## low-cristobalite SiO2(101) with surface Si–CH3 species at an areal density of 4.9 nm⁻², F atom (in C4F6; bonded to C; F-C 1.37 Å; one of 3 alike) of reacted hexafluorobutadiene (turned into C5H3F6 (with CH3 from the slab, on Si)), surface coverage 0.61 nm⁻²
PBEsol ΔSCF on r2SCAN+rVV10 geometries results
remark: not checked against measurements; other products may be lower
shift in fluorine 1s binding energy from that of fluorine bonded to carbon at a distance of 1.31 Å in C4F6 vapour: -2.75 eV